Computed values

Compound  Symmetry  Case  Method  Remark  Result
Cu at the coincidence interface of W(001) with TiN(001)  -  most stable interstitial site, one solute atom per 0.80 nm², matched at 8:9 surface cells, rotated by 45°, TiN strained by -0.2% and -0.2%  r2SCAN meta-GGA  not checked against measurements; an idealized interface, with no sites tried inside the TiN  segregation energy from a substitutional site in bulk W (negative if bound) -2.46 eV
S-substituted N dangling bond (three Ga back-bonds) near the Si$_{3}$N$_{4}$/polar GaN interface  -  1.1 Å inside GaN from interface 2, Si$_{3}$N$_{4}$/GaN on the (000$\bar{1}$) N face  HSE06 hybrid DFT  one site in one model  net spin moment (charge state 0) 0.00 μB; length of the S atom's shortest bond, to Ga (charge state 0) 2.246 Å; intrinsic atomic orbital (IAO) charge of the S atom (charge state 0) -0.21 e
rutile germanium dioxide  -  As substitutional on Ge adjacent to a Si substitutional on Ge ($\mathrm{As_{Ge}}$–$\mathrm{Si_{Ge}}$), defect charge of +1  r2SCAN meta-GGA  such values missed their lab check  initial-state O 1s binding-energy shift from the perfect crystal (mean over 2 atoms 2.8 Å from the defect's centre) 0.21 eV; initial-state O 1s binding-energy shift from the perfect crystal (one atom 2.9 Å from the defect's centre) 0.83 eV; initial-state O 1s binding-energy shift from the perfect crystal (one atom 3.4 Å from the defect's centre) 0.24 eV; initial-state O 1s binding-energy shift from the perfect crystal (one atom 3.5 Å from the defect's centre) 0.79 eV; initial-state Ge 2p binding-energy shift from the perfect crystal (one atom 3.9 Å from the defect's centre, the lower in value of 2 sorts there) 0.27 eV; initial-state Ge 2p binding-energy shift from the perfect crystal (one atom 3.9 Å from the defect's centre, the higher in value of 2 sorts there) 0.45 eV
gas-phase addition MoO2(acac)2 + BCl3 → MoO(BCl2O)(acac)2Cl  -  acac: acetylacetonate  ωB97X-D3(BJ)  -  reaction entropy at 298 K and 1 bar -185.7 J/(mol K); zero-point contribution to the reaction enthalpy 7.3 kJ/mol
a single F adatom on bare TaC(100)  -  -  rev-vdW-DF2  the same calculation in r2SCAN+rVV10 missed its lab check on barriers  hopping diffusion barrier in the easiest direction 1.112 eV
a shorted capacitor of wurtzite Al0.67Sc0.33N (0001) between Pt(111) electrodes  -  8 cation planes thick, ordered alloy with zigzag chains of the rarer cation, fcc Pt strained to fit the film, abrupt single-domain model, with W in place of the metal of the electrode's first plane at its top interface, polarized away from the top interface, at the interface that the polarization points away from  r2SCAN+rVV10  not checked against measurements  areal density of contacts from the film's N to the electrode's W 25.3 per nm²; shortest length of contacts from the film's N to the electrode's W 2.27 Å; mean length of contacts from the film's N to the electrode's W 2.32 Å; areal density of contacts from the film's Al to the electrode's W 14.5 per nm²; shortest length of contacts from the film's Al to the electrode's W 2.63 Å; mean length of contacts from the film's Al to the electrode's W 2.85 Å
quartz (silica)  P3$_{2}$21, trigonal  Mg substitutional on Si adjacent to a S substitutional on O ($\mathrm{Mg_{Si}}$–$\mathrm{S_{O}}$), charge -1, spin 1/2, about C1 symmetry, nucleus: Mg with 3 O at 1.83 to 1.89 Å and 1 S at 2.53 Å, part of the defect, 2.53 Å from the atom with the most spin  r2SCAN on HSE06 geometries  the isotropic part lacks core polarization  isotropic ²⁵Mg hyperfine coupling a 1.38 MHz; axial ²⁵Mg hyperfine coupling b (A∥ = a + 2b) -0.09 MHz
SiO$_{2}$ on polar 4H-SiC surfaces  -  Si atom (bonded to 1 O at 1.64 Å, 2 C at 1.90 to 1.98 Å and 1 Si at 2.40 Å; 1.9 Å from the defect's centre; 0.6 Å into the 4H-SiC from the interface at the Si face (0001) of 4H-SiC) at a C vacancy (charge -2; 1.3 Å into the 4H-SiC from the interface at the Si face (0001) of 4H-SiC) in a stack  HSE06 hybrid DFT  one small model of the interface  intrinsic-atomic-orbital (IAO) charge of Si (ground state) 0.88 e
an extra Br atom in amorphous Ta36Si14N50  -  in one cell, at the highest saddle of the easiest endless path, with nearby atoms Si 2.30, Ta 2.48, N 2.53, Ta 2.60, N 2.63, Ta 2.70, Ta 3.01 Å away, without zero-point energy  RPBE on rescaled r2SCAN geometries  not checked against measurements; for H in metallic glasses such barriers are mostly above the measured ones; a learned potential made the glass  activation energy of permeation (per atom, from Br2 gas) 4.69 eV
interstitial H in amorphous In-Ga-Sn-O with an In:Ga:Sn atomic ratio of 4:1:1  -  -  r2SCAN meta-GGA  a learned potential made the glass; not checked against measurements; leaves out levels buried in the valence band; some of its traps are shallow in r2SCAN, and may ionise in a larger cell  standard deviation over sites of the filled Kohn-Sham defect level (charge -1, as a hydroxyl beside two trapped electrons) 0.39 eV
reaction intermediate of WBr5 + Al(CH3)2Cl → WBr4Cl + Al(CH3)2Br (ligand exchange, gas phase)  -  doublet, old and new bonds both present  ωB97X-D3(BJ)  -  entropy at 298 K and 1 bar relative to the separated reactants -195.3 J/(mol K); total Hirshfeld charge on the first reactant's atoms 0.06 e; net spin population on the first reactant's atoms 0.97
wurtzite gallium nitride  -  Cd substitutional on Ga adjacent to a Mg substitutional on Ga ($\mathrm{Cd_{Ga}}$–$\mathrm{Mg_{Ga}}$), charge -1, spin 1/2, about Cs symmetry, nucleus: Ga with 4 N at 1.93 to 1.96 Å, 5.12 Å from the atom with the most spin, mean of 2 alike  HSE06 hybrid DFT  the isotropic part lacks core polarization  isotropic ⁶⁹Ga hyperfine coupling a -9.65 MHz; axial ⁶⁹Ga hyperfine coupling b (A∥ = a + 2b) 1.74 MHz